First-principles data

compound & system & theory & remark & result \\
\hline
Ga vacancy containing extra H near the interface of amorphous SiO$_{2}$ on amorphous InGaZnO$_{4}$ & within non-crystalline InGaZnO$_{4}$, 2.6 Å from interface no. 1 & DFT-r2SCAN & one site in one model; the glass itself may hold the carrier; includes a wider rearrangement of the stack; the same calculation in HSE06 missed its lab check & ε(+2/+1) − E$_{VBM}$, a-InGaZnO$_{4}$ 0.31 eV; ε(0/-2) − E$_{VBM}$, a-InGaZnO$_{4}$ 0.65 eV \\
an O vacancy with 2 N in place of 2 O beside it near the interface of amorphous Al2O3 on amorphous InGaZnO4 & 1.5 Å into the amorphous InGaZnO4 from interface 1 & DFT-r2SCAN & one site in one model; a metastable level in HSE06; the glass itself may hold the carrier; the same calculation in HSE06 missed its lab check & ε(+1/0) − E$_{VBM}$, a-InGaZnO$_{4}$ 0.77 eV \\